Simulation summary

[DFT-PBEsol] BaNiLiGa (space group R3m): density of states within about 0.2 eV of the Fermi energy = 0.794 states/eV per atom, avg. Fermi velocity vF = 2.891 10⁵ m/s, G_Hill = 13.84 GPa, VRH Young's modulus = 37.35 GPa, elastic constant C11 = 80.54 GPa, elastic constant C12 = 45.11 GPa
[DFT-r2SCAN] MgGeN₂ (space group P3m1, trigonal): atomic volume = 11.9 Å^3/atom